First-principles data

When the initial uptake of MoCl5 after the inhibitor 1-octanethiol (100 Pa; a layer with a one-molecule gap in each cell wherever it stays) on adsorbate-free Mo(110) against non-crystalline Si<sub>3</sub>N<sub>4</sub> with 4.3 NH<sub>2</sub> and 4.3 NH per square nanometre (10 Pa precursor partial pressure) is calculated with transition-state theory on r2SCAN+rVV10 (no better than guessing on published processes) (remark: this method missed its lab check on sticking probabilities; first steps on ideal surfaces, not a film's selectivity; one patch of a glass that a learned potential made; the limits are for a further step that takes 1 s or no time; the slab has a lower form; this approach missed its lab check on selectivity; uptake on Mo(110) is rough; uptake on Si3N4 may be too high), the lower limit of log10 of the uptake rate on Mo(110) over that on Si3N4 (250 °C) is -1.3 and the upper limit of log10 of the uptake rate on Mo(110) over that on Si3N4 (250 °C) is 0.0.